According to r2SCAN+rVV10, Cs2TiCl6 (Fm-3m) has a mean net atomic charge of Cs from Bader analysis of 0.88 e, a mean net atomic charge of Ti from Bader analysis of 2.12 e and a mean net atomic charge of Cl from Bader analysis of -0.65 e.

At the r²SCAN level, Sr2AsN2 (C2/m) shows a mean net atomic charge of Sr from Bader analysis of 1.46 e, a mean net atomic charge of As from Bader analysis of -1.90 e and a mean net atomic charge of N from Bader analysis of -0.52 e.

At the r²SCAN level, tetragonal BaIrZn2In (P4/mmm) shows a mean net atomic charge of Ba from Bader analysis of 1.25 e, a mean net atomic charge of Ir from Bader analysis of -1.43 e, a mean net atomic charge of Zn from Bader analysis of 0.05 e and a mean net atomic charge of In from Bader analysis of 0.08 e.

According to r²SCAN, Ca2Hg (Pnma) has a mean net atomic charge of Ca from Bader analysis of 1.27 e and a mean net atomic charge of Hg from Bader analysis of -2.54 e.

According to r2SCAN+rVV10, monoclinic Cs2TlAcCl6 (P21/c) has a mean net atomic charge of Cs from Bader analysis of 0.88 e, a mean net atomic charge of Tl from Bader analysis of 0.75 e, a mean net atomic charge of Ac from Bader analysis of 2.24 e and a mean net atomic charge of Cl from Bader analysis of -0.79 e.

According to r²SCAN, trigonal MgAg2ZnAl (P3m1) has a mean net atomic charge of Mg from Bader analysis of 1.57 e, a mean net atomic charge of Ag from Bader analysis of -1.32 e, a mean net atomic charge of Zn from Bader analysis of 0.06 e and a mean net atomic charge of Al from Bader analysis of 1.02 e.

According to r²SCAN, tetragonal MgFe2P2 (I4/mmm) has a mean net atomic charge of Mg from Bader analysis of 1.67 e, a mean net atomic charge of Fe from Bader analysis of 0.09 e and a mean net atomic charge of P from Bader analysis of -0.92 e.

According to r²SCAN, rhombohedral Hf2CrAl3 (R-3m) has a mean net atomic charge of Hf from Bader analysis of 0.98 e, a mean net atomic charge of Cr from Bader analysis of -0.78 e and a mean net atomic charge of Al from Bader analysis of -0.39 e.